{"compound": "Nb3Ir4Sn4", "space_group": "P-43m", "method": "r2SCAN", "formation enthalpy [eV/atom]": -0.3}
{"compound": "FeCoCa2O6", "space_group": "P21/c", "method": "r²SCAN+U", "energy gain of the FM state over the most stable alternative spin configuration [meV per magnetic atom]": 16.6}
{"compound": "ReCuSr2O6", "space_group": "P21/c", "method": "r2SCAN", "average volume per atom [Å³/atom]": 13}
{"compound": "Fe2Co2Sr5O11", "space_group": "Immm", "method": "r²SCAN+U", "net magnetization [μB per atom]": 0.0}
{"compound": "Hf2As4O13F2", "space_group": "C2", "method": "an optimally tuned hybrid with spin-orbit coupling", "calculated band gap E_g [eV]": 8.0}
{"compound": "VOsSr2O6", "space_group": "C2/m", "method": "r²SCAN+U", "maximum on-site magnetic moment [μB]": 1.24, "saturation magnetization [T]": 0.10}
{"compound": "Sr2NBr", "space_group": "R-3m", "method": "HSE06", "net magnetization [μB per atom]": 0.0}
{"compound": "Li2SrCa2O4", "space_group": "P63/mmc", "method": "r2SCAN", "formation enthalpy [eV/atom]": -2.7}